Simulation summary

ordered ScSe0.2S0.8 (space group R-3m) / MACE-MPA-0 (machine-learned potential) / Hill shear modulus: 54.46 GPa / modulus of elasticity (Hill average): 136.8 GPa / elastic stiffness c11: 167.1 GPa / elastic stiffness c12: 48.86 GPa / elastic stiffness c13: 67.86 GPa / elastic stiffness c33: 137.7 GPa